Calculated properties

The reaction O-H* + AlMe2Cl → O-AlMeCl* + CH4 (first ligand exchange) on silanol-terminated SiO₂(101) in the α-cristobalite structure, α_OH = 4.9 OH/nm² (single silanols only) (1.63 nm² simulation cell) was studied in rev-vdW-DF2//r2SCAN+rVV10 (remark: r2SCAN+rVV10 missed its lab check on barriers), where its activation barrier (from the adsorbed state) equals 0.65 eV, its transition-state energy (relative to the separated reactants) equals -0.63 eV and its reverse barrier (from the adsorbed products) equals 2.13 eV.
The reaction PH2* + H* → PH* + H2(g) (elimination from an adsorbed fragment; the group's H leaves with the other site's H, and its P atom bonds to that site) at the two atoms of one dimer (Si-PH2 and Si-H) on otherwise H-covered Si(001) with a (2×1) reconstruction (2.36 nm² simulation cell) was studied in rev-vdW-DF2//r2SCAN+rVV10 (remark: not checked against measurements; a spin crossing wasn't calculated), where its activation barrier equals 2.29 eV and its reverse barrier (from the adsorbed products) equals 1.29 eV.